With DD-r2SCANH, we obtain for barium aluminum niobate in Fm-3m (+1% equibiaxial strain in (111)) a calculated bandgap energy of 5.18 eV.